We ran PET-MAD-S 1.6 (machine-learned potential) on the trigonal TlCsTe(11-20) surface (P3m1) (d_slab = 14.9 Å) and found that its E_surf is 0.14 J/m2.
When trigonal SnGa2Mn2 (P-3m1) is calculated with vdW-DF-C09, the net magnetic moment μ is 0.85 μB/atom.